Formula	Symmetry	Case	Method	Remark	Result
RbYbSe2	R-3m, no. 166	(0001) in-plane biaxial strain of -1%	MACE-MPA-0 (machine-learned potential)	doubtful: it relaxed to a cell whose proportions differ from the given one's by over 8%	E_strain 0.715 meV/atom; average in-plane stress (σxx + σyy)/2 (tensile > 0) -0.347 GPa
Ta2Si	I4/mmm, no. 139	-	WC	-	average DOS within approximately ±0.2 eV of the Fermi level 0.538 states/eV per atom; average vF 5.168 10⁵ m/s